Calculated properties

| Compound | Symmetry | Functional | Mean density of states in a window of roughly ±0.2 eV centred on EF [states/eV per atom] | Spin polarisation near the Fermi level [%] | Maximum site-projected spin moment [Bohr magnetons] |
|---|---|---|---|---|---|
| ZrTi2CrC4 | C2/m | GGA-PBEsol | 0.443 | 41.75 | 1.250 |